- CsPaTe2Cl in P21/m: r2SCAN+rVV10 shifted to the HSE06 gap refractive index at 589 nm for light polarized at 9° to a 2.14, n(589 nm) nearly ⊥ ab 2.31, refractive index along the b axis at 589 nm 2.50
- PuAcLiO₅ in #15: r2SCAN shifted to the HSE06 gap refractive index along the b axis at 589 nm 2.07, principal refractive index at 589 nm (axis close to the bc-plane normal) 2.12, 589 nm refractive index for polarization 5° off the c-axis 2.15
- InGaTeSe in P3m1: r2SCAN+rVV10 shifted to the HSE06 gap refractive index perpendicular to the c axis at 589 nm 3.29, RI at 589 nm (along c) 3.63
- BiY₃O₇ in #2: r2SCAN shifted to the HSE06 gap n(589 nm) nearly ⊥ ab 2.07, refractive index at 589 nm for light polarized at 31° to a 2.11, refractive index at 589 nm in a direction 22° from the b axis 2.16